First-principles data

| Formula | Symmetry | Theory | Result |
|---|---|---|---|
| bismuth tungsten oxide (Bi17W3O34) | P1, No. 1 | r²SCAN+U | compression modulus 51 GPa |
| MgIn4As4Te (0001) | P-3m1, No. 164 | r²SCAN+rVV10 | electron work function 6.55 eV |